Calculated properties

| Compound | Space group | Functional | Bulk modulus [GPa] | measured |
|---|---|---|---|---|
| Hf3Zr3C2N4 | Pm | PET-OMat-S (machine-learned potential) | 236 | - |
| Pt | - | SevenNet-l3i5 (machine-learned potential) | 248 | bulk modulus = 277 GPa (fcc) |
| PdNi5 | C2/m | MACE-MPA-0 (machine-learned potential) | 201 | - |
| Li3Al2GaO6 | C2/m | MACE-MPA-0 (machine-learned potential) | 151 | - |
| ordered K0.4Na0.6Cl | I4/mmm | r2SCAN | 22 | - |
| HfTiGe2Si2 | C2 | MACE-MPA-0 (machine-learned potential) | 139 | - |
| TaNbRu2 | P4/mmm | PBE | 234 | - |
| ordered EuSe0.25S0.75 | Pm-3m | MACE-MPA-0 (machine-learned potential) | 49 | - |
| ordered Sc0.5In0.5N | P3m1 | r2SCAN+D3(BJ) | 145 | - |
| Al4P2AsSb | Pmm2 | PET-MAD-S 1.6+D3(BJ) (machine-learned potential) | 69 | - |
| Hf2TaNbC4 | P4/mmm | PET-MAD-S 1.6 (machine-learned potential) | 244 | - |
| ordered W0.75Mo0.25B2 | P3m1 | PET-MAD-S 1.6 (machine-learned potential) | 265 | - |
| NaLi2AgCl4 | R3m | PET-OMat-S (machine-learned potential) | 30 | - |
| HfZrSi2 | P21/m | MACE-MPA-0 (machine-learned potential) | 152 | - |
| MgIn2TiN4 | P-6m2 | PBEsol | 152 | - |
| InAl2As2Sb | P3m1 | LDA | 60 | - |
| TiSiC2 | P63mc | PBE | 180 | - |
| CuAu-ordered GaSb0.5As0.5 | - | PBEsol | 60 | - |
| Co5Pt | P2/m | PET-OMat-S (machine-learned potential) | 169 | - |
| Rb4HCl3 | P4/mmm | PBEsol | 16 | - |
| Sc4Au4SnGe3 | P-43m | PBEsol | 106 | - |
| CaYAsS | P4/mmm | SevenNet-l3i5 (machine-learned potential) | 62 | - |
| In3Ga2AlN6 | P3m1 | PET-OMat-S (machine-learned potential) | 141 | - |
| zinc-blende Si0.5Ge0.5 | F-43m | LDA | 86 | - |
| PtPd2NiSi3Ge | Pm | PET-OMat-S (machine-learned potential) | 146 | - |
| Cd2Zn8Te5SSe4 | Pm | PET-OMat-S (machine-learned potential) | 46 | - |
| KMnS2 | C2/c | SevenNet-0 (machine-learned potential) | 9 | - |
| LiBiO3 | R-3 | LDA | 80 | - |
| GaAl3Sb4 | Pm | LDA | 56 | - |
| MgGeN2 | R3m | PET-OMat-S (machine-learned potential) | 125 | - |
| RuNiGe2 | P21 | PET-OMat-S (machine-learned potential) | 154 | - |
| MnNiAlSi | F-43m | PBE | 190 | - |